First-principles data

Crystal & Space group & System & Functional & Remark & Substitution energy [eV] \\
\hline
In4GaP2As3 & P1, no. 1 & Sn at the P position (next to 1 Ga and 3 In), substituted fraction x = 1/6 & DFT (r2SCAN) & doubtful & 1.8 \\
Sr2Fe3O3S2 & Pbam, no. 55 & Cl at the S position, substituted fraction x = 1/8 & DFT (PBEsol) & - & 0.1 \\
Ta4WSe10 & - & Nb at the Ta position (site 4 of 4) in a sheet, substituted fraction x = 1/8 & rMS-RPBEl & doubtful: it includes the strain energy of another functional's geometry & -0.2 \\
zeta′-Au5Sn & - & Pb at the Sn position, substituted fraction x = 1/4 & hybrid DFT (HSE06) & - & 0.4 \\
WPd7 & I4/mmm & Au substituting for Pd (next to 8 Pd and 4 W), 1 in 28 & TM & doubtful: it includes the strain energy of another functional's geometry & 0.7 \\
TiTaAlC & P-6m2, no. 187 & S at the C position, substituted fraction x = 1/8 & rMS-RPBEl & doubtful: it includes the strain energy of another functional's geometry & 1.6 \\
LiCa3SbO6 & R-3c, no. 167 & Zn at the Ca position, substituted fraction x = 1/12 & PBEsol+D3 & doubtful: it includes the strain energy of another functional's geometry & 4.6 \\
Cr3Se4 & P-1, no. 2 & vanadium at the Cr position (site 1 of 2), substituted fraction x = 1/12 & hybrid DFT (HSE06) & doubtful: it includes the strain energy of another functional's geometry & -1.1 \\